First-principles data

When a sheet of CdHgBr4 is calculated with PBE, the theoretical bandgap is 2.2 eV.